Computed values

* monoclinic Tl4SiS4 [Cc, no. 9]: r2SCAN+rVV10 average net Bader charge per Tl atom 0.59 e, average net Bader charge per Si atom 2.68 e, average net Bader charge per S atom -1.26 e
* YCrWO6 [Pna21]: HSE06 theoretical energy gap 3.56 eV
* orthorhombic SrPd2In3 [Cmcm, no. 63]: r2SCAN unscreened Drude plasma energy 4.35 eV, smallest principal value of unscreened ħω_p 3.45 eV, lowest bulk plasmon energy 11.30 eV, −ε_1/ε_2 at 633 nm 0.27, solar absorptivity of the opaque material 39 %, T_lum (film thickness 10 nm) 29 %
* monoclinic MnNi4Si [C2/m, no. 12]: r2SCAN density of electronic states at ε_F 0.48 per eV per atom